DFT results

According to r2SCAN+rVV10, the reaction Co(CO)2* + H2 → Co(CO)(H2)* + CO (with the co-reactant's H-H bond parted) on methylated amorphous SiO2 (a model of SiOCH), with 2.8 Si-CH3 and 1.4 OH per nm², carrying the product of O-H* + CoCp(CO)2 → O-Co(CO)2* + CpH (lateral cell area: 1.45 nm²) (remark: not checked against measurements; a structure isn't fully relaxed; one patch of a glass that a learned potential made; the slab may have a lower form) has a reaction energy between isolated reactants and isolated products of 1.21 eV.
According to r2SCAN+rVV10, the reaction [C2H5O]* + MoCl5 → Cl* + [C2H5O]MoCl4 at a full inhibitor layer of ethanol (bound by EtOH + OH* → C2H5O* + H2O; 3.4 per nm²) on amorphous WO3 with 4.1 OH per nm² (a model of tungsten's native oxide) (1.46 nm² cell) (remark: not checked against measurements; one patch of a glass that a learned potential made) has a reaction energy between isolated reactants and isolated products of 0.03 eV.
At the optB88-vdW//r2SCAN+rVV10 level, the reaction [C6H5FN]* + HfCl4 → Cl* + [C6H5FN]HfCl3 at a full inhibitor layer of FC6H4NH2 (bound by FC6H4NH2 + OH* → C6H5NF* + H2O; 3.3 per nm²) on OH-terminated amorphous HfO₂ (6.7 OH nm⁻²) (lateral cell area: 1.19 nm²) (remark: not checked against measurements; one patch of a glass that a learned potential made) shows a reaction energy between isolated reactants and isolated products of 0.14 eV.
According to r2SCAN+rVV10, the reaction [C5H7O2]* + Ru(chd)(CO)3 → [C5H7O2]Ru(chd)(CO)2* + CO (Ru(chd)(CO)3 = tricarbonyl(1,3-cyclohexadiene)ruthenium) at a full inhibitor layer of acetylacetone (enol) (bound by Hacac → C5H7O2* + ½ H2; 2.7 per nm²), less one molecule per cell, on bare copper(111) (lateral cell area: 1.48 nm²) (remark: not checked against measurements) has a reaction energy with the products still adsorbed, referenced to the separated reactants of -0.21 eV and a reaction energy between isolated reactants and isolated products of 0.73 eV.
At the r2SCAN+rVV10 level, the reaction Si-H* + Ru(tmm)(CO)3 → Si-Ru(CO)3(tmm·H)* (Ru(tmm)(CO)3 = tricarbonyl(trimethylenemethane)ruthenium) on Si(100)-(2×1), with one H on each dimer atom (1.18 nm² cell) (remark: not checked against measurements) shows an E(adsorbed products) − E(separated reactants), with the surface annealed of -1.50 eV.
According to optB88-vdW//r2SCAN+rVV10, the reaction C3H4F3S* → C3H4F3* + S* at a full inhibitor layer of CF3C2H4SH (bound by CF3C2H4SH → C3H4SF3* + ½ H2; 5.9 per nm²) on bare molybdenum(110) (lateral cell area: 1.54 nm²) (remark: r2SCAN+rVV10 missed its lab check on layers' densities and losses; the products may lie far above their lowest places) has a reaction energy before product desorption of -0.16 eV.
At the r2SCAN+rVV10 level, the reaction aniline → NHPh* + H* (by N-H scission, on the surface's metal atoms) on uncovered cubic TaN(100) in a distorted form (lateral cell area: 1.54 nm²) (remark: not checked against measurements; a structure isn't fully relaxed; the ideal slab's distortion is peculiar to this cell) shows a reaction energy with the products still adsorbed, referenced to the separated reactants of -2.45 eV.
According to r2SCAN+rVV10, the reaction O-H* + Hf(NMe2)4 → O-Hf(NMe2)3* + HNMe2 (Hf(NMe2)4 = tetrakis(dimethylamido)hafnium) at a full inhibitor layer of bis(dimethylamino)dimethylsilane (bound by SiMe2(NMe2)2 + H* → SiC4H12N* + C2H7N; 2.0 per nm²), less one molecule per cell, on amorphous MoO₃, OH coverage 4.1 nm⁻² (native MoOx model) (lateral cell area: 1.46 nm²) (remark: not checked against measurements; one patch of a glass that a learned potential made) has a reaction energy with the products still adsorbed, referenced to the separated reactants of -3.26 eV.